GW (G₀W₀@r2SCAN) run on monoclinic thallium tetrachloroaurate (TlAuCl4) (C2/c, no. 15) finished: computed min. direct gap = 3.47 eV, Z_VBM = 0.78, quasiparticle weight at the conduction band minimum = 0.77, computed band gap with SOC = 3.48 eV, computed minimum direct band gap with spin-orbit coupling = 3.48 eV
DFT-HSE06 run on TlCdCrF6 (Imma) finished: computed VBM–CBM gap = 5.10 eV
DFT-r2SCAN run on monoclinic Ag2Mg3La2 (C2/m, no. 12) finished: Re ε_r at 633 nm wavelength = -10, imaginary part of the dielectric constant at a wavelength of 633 nm = 15
DFT-r2SCAN run on tetragonal MoLaAsO (P4/nmm, no. 129) finished: d_NN(La–O) = 2.36 angstrom, d_NN(Mo–As) = 2.60 angstrom
DFT-r2SCAN run on monoclinic PtCuSe4 (P2/m, no. 10) finished: stiffness coefficient c11 = 74.1 GPa, stiffness coefficient c12 = 42.4 GPa, stiffness coefficient c13 = 17.3 GPa, stiffness coefficient c22 = 152 GPa, stiffness coefficient c23 = 18.9 GPa, stiffness coefficient c33 = 34.7 GPa
DFT-r2SCAN run on orthorhombic lithium digermanate (Li2Ge2O5) (Ccc2, no. 37) finished: convex hull distance ΔE_hull = 26 meV atom⁻¹, atomisation energy per atom = 4.79 eV atom⁻¹, mass per unit volume = 3.52 g/cc
DFT-r2SCAN run on Ac2MgMnS5 (Cmc21) finished: mean Mn spin magnetic moment including the spin polarization it induces = 4.91 μ_B
r2SCAN+rVV10 run on LiTlPb2Cl6 (R3) finished: formation energy = -1.47 eV atom⁻¹
r2SCAN+rVV10 run on trigonal InSrNaBr6 (P-31c, no. 163) finished: V/N = 32.2 Å³/atom
r2SCAN+rVV10 run on triclinic rhenium selenide sulfide (ReSeS) (P-1, no. 2) finished: mean Re Bader volume = 13.5 Å³, mean Se Bader volume = 24.1 Å³, mean S Bader volume = 21.5 Å³
r2SCAN+rVV10 run on monoclinic Sn2PuRbF8 (P2/m, no. 10) finished: magnetization = 0.28 T
r2SCAN+rVV10 run on triclinic NpAg5Cl12 (P-1, no. 2) finished: d_NN(Ag–Cl) = 2.47 angstrom, d_NN(Np–Cl) = 2.62 angstrom
DFT-r2SCAN run on Sc3TiRh4 (P4/mmm) finished: bulk modulus B = 155 GPa
r2SCAN+rVV10 run on monoclinic Pb2Cs2SeS2 (C2/m, no. 12) finished: V/N = 34.8 Å³/atom
r2SCAN+rVV10 run on monoclinic V2GaBiS6 (P21/m, no. 11) finished: V/N = 20.5 Å³/atom
DFT-r2SCAN run on cubic PtPd2Sb (F-43m, no. 216) finished: V/N = 16.4 Å³/atom